Computed values

Q: What does PBEsol on r2SCAN geometries give for Na in solid solution in hexagonal molybdenum monophosphide (space group P-6m2) (rich limits set by the pure elements or spontaneous vacancies, ignoring other compounds) (remark: the same calculation in r2SCAN missed its lab check; this route is in doubt)?
A: The Mo-rich equilibrium activation enthalpy of diffusion via V_Mo, with its most stable site as the zero of energy is 6.26 eV and the equilibrium activation energy Q for diffusion via Mo vacancies in the P-rich limit, measured from its lowest-energy site is 4.74 eV.

Task: estimate the rev-vdW-DF2 result for the reaction NiCp(NO)* → Ni(Cp)* + NO* on Ni-terminated δ-Ni2Si(100) (axes b < a < c) precovered with 3.8 Cl per nm² (1.05 nm² cell) (remark: this method missed its lab check on clean surfaces' barriers; the layer rearranges into a higher form than its reference, and a lower one may exist; an adsorbate's ring lies on the surface, and has nearly left its metal).
Answer: reaction barrier measured from the adsorbed reactant 0.58 eV

Task: estimate the DFT-PBEsol result for substitutional Os on the Nb site at the 1/2⟨111⟩ edge dislocation in cubic columbium (space group Im-3m) (Burgers vector 1/2⟨111⟩, line along ⟨112⟩, glide plane (110), one defect per 8.0 Å of line).
Answer: Os nearest-neighbour distance in bulk 2.78 Å and net charge on the osmium atom from Löwdin population analysis, in the bulk 0.20 e

Q: What does DFT-HSE06 give for vanadium incorporated on the Mg sublattice in cubic magnesium monoxide (space group Fm-3m) (charge +1, spin 1, about D4h symmetry, nucleus: V with 6 O at 2.02 to 2.08 Å, part of the defect and with the most spin)?
A: The atomic spin population (Voronoi partitioning) is 1.850 electrons, the l = 0 projected spin population in the atom's PAW sphere is 0.011 electrons, the l = 1 component of the spin population in the atom's PAW sphere is 0.014 electrons and the d contribution to the site's PAW-sphere spin magnetisation is 1.814 electrons.

Task: estimate the optB88-vdW//rev-vdW-DF2 result for the reaction Si2Cl6* → 2 SiCl3* on Si-terminated tetragonal MoSi2(112) precovered with 16.9 Si per nm² (1.24 nm² cell) (remark: the same calculation in rev-vdW-DF2 missed its lab check on clean surfaces' barriers; the surface itself rearranges; the layer rearranges into a lower form than its reference; the layer has a lower arrangement that the search missed; counts from the reactant's rearranged layer; a lower path, on which other bonds change too, may exist; DFT didn't follow the whole path).
Answer: reaction barrier measured from the adsorbed reactant 0.78 eV

Task: estimate the HSE06-D3(BJ)//r2SCAN+rVV10 result for the ligand transfer F* + SiCl4 → Cl* + SiFCl3, which hands Cl to a top Zr atom (originally bonded to 6 F; already with 2 Cl in place of as many F) on β-ZrF4(100) slab (1.54 nm² cell) (remark: not checked against measurements).
Answer: adsorption energy before reaction (negative if bound) -0.62 eV and reaction energy before product desorption, relative to the separated reactants 0.23 eV

Task: estimate the r2SCAN+rVV10 result for an individual Zr adatom on the bare Ta-terminated (0001) face of θ-phase TaN (remark: this method missed its lab check on barriers; the program warned about an electronic state; the slab's magnetism may be an artefact).
Answer: hopping barrier along the easiest diffusion direction 0.224 eV

Task: estimate the HSE06 on r2SCAN+rVV10 geometries result for Ca/Sn co-substituted wurtzite AlN with cation-site fractions of 25% Ca and 25% Sn (stress-free, one quasi-random Al24Ca12Sn12N48 cell, uniform polarization reversal through the layered hexagonal structure) (remark: not checked against measurements).
Answer: energy barrier to polarisation reversal, ΔE_b 216.0 meV per formula unit

Task: estimate the DFT-r2SCAN result for an As vacancy near the interface of Al2O3 on cation-terminated In0.5Ga0.5As(001) (4.9 Å into the In0.5Ga0.5As from interface 1, the upper cation-terminated (001) face of In0.5Ga0.5As against Al2O3, at a site bonded to 2 Ga + 2 In) (remark: one site in one model; one charge is only metastable; the defect moves or rebonds away from this site; the same calculation in HSE06 missed its lab check).
Answer: defect transition level (-1/-3) above E_V of In0.5Ga0.5As 0.89 eV

Task: estimate the DFT-r2SCAN result for Pca2₁ Hf0.5Zr0.5O2 with Ga on 6.25% and P on 6.25% of the cation sites (stress-free, one quasi-random Hf14Zr14Ga2P2O64 cell, single domain, axis 1 the long one and 3 along the polarization as counted from fluorite) (remark: not checked against measurements).
Answer: elastic stiffness C11 254 GPa, elastic stiffness C22 310 GPa, elastic stiffness C33 327 GPa, elastic stiffness C23 120 GPa, elastic stiffness C13 88 GPa and elastic stiffness C12 88 GPa

Task: estimate the r2SCAN on HSE06 geometries result for a pair made of Sc incorporated on the Hf sublattice and F incorporated on the O sublattice in ferroelectric orthorhombic hafnium(IV) oxide (charge +1, spin 1/2, on the O site with 3 Hf at a mean 2.10 Å, about C1 symmetry, nucleus: O with 3 Hf at 2.06 to 2.14 Å, 2.67 Å from the atom with the most spin) (remark: a lower, rearranged state exists; the electron may be partly the host's own; in a test radical the isotropic part was over 25% off the all-electron value).
Answer: ¹⁷O isotropic hyperfine coupling constant -8.50 MHz and axial component of the ¹⁷O hyperfine tensor, (A∥ − A_iso)/2 -9.86 MHz

Q: What does PBE0-D3(BJ)//ωB97X-D3(BJ) give for the gas-phase protolysis SiH3N(CH3)2 + CH3C(O)OH → SiH2(N(CH3)2)(OC(CH3)(O)) + H2?
A: The ΔH_rxn at 298 K is -92.0 kJ mol⁻¹.

Q: What does ωB97M-V/SMD//B3LYP-D4 give for Sc–O bond cleavage by F⁻ in the scandium silicate cluster model Sc(OH)2(H2O)-OSi(OH)3 in aqueous solution (3 further explicit waters, etchant at 1 mol/L, a path on which the metal first binds the new group) (remark: this method missed its lab check; the change with temperature is unreliable; the metal has fewer neighbors than in many solids, so may react far more easily than its film; the metal may hold too few waters; ωB97M-V's barriers on metals are below measured ones; forms with a further bridge, which can be much lower, were left out)?
A: The Gibbs free energy barrier at 80 °C (largest rise from the reactants or any preceding minimum) is 48.9 kJ mol⁻¹ and the log10 of the Eyring rate constant per bond (s⁻¹) at 80 °C and 1 M etchant is 5.6.

Q: What does HSE06 ΔSCF on r2SCAN+rVV10 geometries give for an F atom (bonded to Si; one of 2 alike) of intact adsorbed SiF2 on (101) face of alpha-cristobalite SiO2 with 2.4 O-bound trimethylsilyl groups and 2.4 OH groups per square nanometre (coverage 0.61 per nm²) (remark: not checked against measurements; one of several forms of this termination; at best metastable, as a reacted form is lower)?
A: The ΔBE(F 1s) vs. F bonded to Si in SiF2(g) is -2.54 eV.

Task: estimate the HSE06 on r2SCAN geometries result for an O atom (bonded to 4 Zn at 1.91 to 2.00 Å) in amorphous Ga-Zn mixed oxide with a molar Ga-to-Zn ratio of 1:2 (defect-free, quenched sample 3) (remark: such values missed their lab check; a learned potential made the glass).
Answer: C_Q(¹⁷O) 1.57 MHz

Q: What does r2SCAN + transition-state theory with a kT/h prefactor give for a Ga dangling bond (backed by three N) near the interface of Al2O3 on Al0.25Ga0.75N(0001) (0.9 Å into the Al0.25Ga0.75N from interface 1, the Ga face, (0001), of Al0.25Ga0.75N against Al2O3, total charge 0, reaction: among the atoms of Ga-F + H2O, a step that breaks Ga-F, O-Al, Al-F and O-H and forms O-H, Al-O and Al-F) (remark: one path at one site in one model; a more direct path may be much lower; the reactants have a lower arrangement; not checked against measurements)?
A: The log10 k_f (k_f in s⁻¹, ZPE-corrected) at 125 °C is 2.7 and the log10 k_f (k_f in s⁻¹, ZPE-corrected) at 400 °C is 7.1.

Q: What does HISS give for Ta incorporated on the Hf sublattice in hafnium zirconate (space group Pc) (net spin 0 μB at charge -3 and 1 μB at charge -4) (remark: such values missed their lab check)?
A: The reorganization energy in charge state -3, from the optimized geometry of charge state -4 is 1.26 eV, the S_HR in charge state -3, from the geometry of charge state -4 is 59, the effective phonon energy at charge -3, -3/-4 configuration coordinate is 18 meV, the reorganization energy in charge state -4, from the optimized geometry of charge state -3 is 0.87 eV, the S_HR in charge state -4, from the geometry of charge state -3 is 46 and the effective phonon energy at charge -4, -3/-4 configuration coordinate is 14 meV.

Q: What does HSE06 on r2SCAN geometries give for an O atom (bonded to 3 In and 1 Zn; 3.00 Å from the defect) at an O vacancy (charge 0; the missing O was bonded to 2 In and 2 Zn; nearest metals Zn at 1.7 Å, In at 1.8 Å, In at 2.1 Å, Zn at 2.3 Å and Zn at 3.0 Å) in amorphous In-Zn mixed oxide with a molar In-to-Zn ratio of 1:1 (remark: such values missed their lab check; a learned potential made the glass)?
A: The C_Q(¹⁷O) is -1.93 MHz.

Task: estimate the HSE06 on r2SCAN+rVV10 geometries result for tetragonal (P42/nmc) ZrO2 co-doped with 3.12 at.% Sr and 3.12 at.% Mo (cation basis) (stress-free, one quasi-random Zr30SrMoO64 cell) (remark: not checked against measurements).
Answer: computed E_gap (counting any defect levels) 3.7 eV

Q: What does HSE06 on r2SCAN+rVV10 geometries give for monoclinic (P21/c) Hf0.75Zr0.25O2 with Ga on 12.5% of the cation sites and compensating vacancies on 3.12% of the O sites (stress-free, one quasi-random Hf21Zr7Ga4O62 cell) (remark: not checked against measurements)?
A: The E − E_Pca2_1 is -42.5 meV per formula unit.

Q: What does PBE0-D3(BJ)//ωB97X-D3(BJ) give for the product complex of the gas-phase ligand exchange Ru(acac)2(CO)2 + SiH(CH3)3 → RuH(acac)(CO)2 + Si(CH3)3(OC(CH3)(CHC(CH3)(O))) (singlet; acac: acetylacetonate) (remark: not checked against measurements)?
A: The enthalpy relative to the separated reactants at 298 K is -33.4 kJ mol⁻¹.

Q: What does r2SCAN+rVV10 give for Pca2₁ HfO2 with Y on 6.25% and Nb on 6.25% of the cation sites ((001) film at -2% biaxial strain, one quasi-random Hf28Y2Nb2O64 cell, uniform polarization reversal through the tetragonal structure) (remark: not checked against measurements)?
A: The energy barrier to polarisation reversal, ΔE_b is 69.5 meV per formula unit, the E_reversed − E_initial (dopants fixed in place) is -3.7 meV per formula unit and the ½ΔP on switching, c-axis component is 60.1 μC/cm².

Task: estimate the TASK on r2SCAN geometries result for AlP (F-43m) with Ge on 3.12% of the P sites (7.6×10²⁰ cm⁻³) (periodic array of neutral dopants, at the undoped r2SCAN lattice, site symmetry -43m, no spin-orbit coupling) (remark: not checked against measurements; another form is close in energy, and other methods may prefer it; its carriers are neither clearly free nor bound).
Answer: dopant-induced CB edge shift (host-core reference) 0.032 eV, band-unfolding weight of the CBM state 99 %, Ge-projected weight of the conduction-band edge 1.2 % and conduction-band-edge spin splitting ΔE_c (minority − majority) 0.007 eV

Task: estimate the TASK result for interstitial C near the a-Al2O3/a-InGa3Zn2O8 interface (0.8 Å into the amorphous InGa3Zn2O8 from interface 2, bonded to 1 Ga + 2 O at charge +2, bonded to 1 Ga + 1 In + 1 O at charge 0) (remark: one site in one model; shallow levels aren't counted; includes a wider rearrangement of the stack).
Answer: stable defect charge at E_F − E_V = 0, with E_V that of a-InGa3Zn2O8 2 e and stable charge state with the Fermi level at the conduction band minimum of a-InGa3Zn2O8 0.00 e